Calculated properties

crystal  space group  system  functional  remark  result
Ti3Ni  Pm-3n  -  LDA  -  formation energy from the elements -0.24 eV atom⁻¹
Ga4Te3Se  P3m1  -  rVV10  -  elastic stiffness coefficient c44 7.83 GPa; νH 0.272
RbKAu2SeS  Amm2  -  r2SCAN  -  one-third of the trace of the high-frequency dielectric tensor 4.349; direction-averaged n(0) 2.085
Sc-Ir-Ni compound Sc2IrNi3  R-3m  -  SevenNet-0 (machine-learned potential)  -  compression modulus 140 GPa
calcium mercury fluoride CaHgF4  P4/mmm  -  r2SCAN+D3(BJ)  doubtful  hole effective mass (harmonic mean over directions) 4.941 m_0
Cd2Zn3S2Se3  Imm2  -  r2SCAN  -  longest S–X distance (X = first-shell neighbor) 2.538 Å
post-perovskite CaSnO3  -  uniaxially strained by +2% along [100], zero transverse strain  PBEsol  -  computed minimum direct energy gap 2.339 eV
cesium indium telluride CsInTe2  C2  -  PBEsol  -  me* 0.94 m_0